When Ba₂Si₂O₅(OH)₂·H₂O (Fdd2) is calculated with DFT-r2SCAN, the mean Bader basin volume (Ba) is 25.2 Å³, the mean Bader basin volume (H) is 1.5 Å³, the mean Bader basin volume (Si) is 2.9 Å³ and the mean Bader basin volume (O) is 18.1 Å³.
When Co4In (I4/m) is calculated with DFT-r2SCAN, the volume is 12.7 Å³/atom.
When TlCdPr (P6₃/mmc) is calculated with DFT-r2SCAN, the field gradient Vzz (Cd) is 9.62 ×10²¹ V/m², the field gradient's asymmetry (Cd) is 0.00, the field gradient Vzz (Tl) is 12.6 ×10²¹ V/m² and the field gradient's asymmetry (Tl) is 0.00.
We ran DFT-r2SCAN on Al₂Pt₂PdLa (P3̄m1) and found that its quadrupole coupling size (Al) is 7.99 MHz and its highest NQR line (Al) is 2.40 MHz.
When Cu2NiTeO6 (I212121) is calculated with r2SCAN+U, the electron mass (along a) is 5.9 m_e, the electron mass (along c) is 6.2 m_e and the electron mass (along b) is 6.2 m_e.
When CaNi2Sb2 (C2/m) is calculated with DFT-r2SCAN, the theoretical band gap is 0.00 eV.
When C10H12AgN5O3 (C2/c) is calculated with r2SCAN+rVV10, the mean Bader basin volume (Ag) is 24.1 Å³, the mean Bader basin volume (C) is 9.7 Å³, the mean Bader basin volume (O) is 15.3 Å³, the mean Bader basin volume (N) is 13.2 Å³ and the mean Bader basin volume (H) is 5.5 Å³.
We ran DFT-r2SCAN on Zr5CBi3 (P63/mcm) and found that its states at the Fermi level is 0.67 per eV per atom.